According to PBEsol, Ag2PdF4 [P21/c, monoclinic] has an elastic-constant Debye temperature TD of 180.5 K.